DFT results

When rock salt Zn0.67Mg0.33O with Se on 8.33% of the anion sites (σ = 0, single SQS configuration, Zn32Mg16O44Se4) is calculated with r²SCAN+rVV10, the ECN of Zn is 4.9, the average bond distance of Zn to its bonded neighbors is 2.115 Å, the ECN of Mg is 5.6, the average bond distance of Mg to its bonded neighbors is 2.115 Å, the ECN of O is 5.4 and the average bond distance of O to its bonded neighbors is 2.108 Å.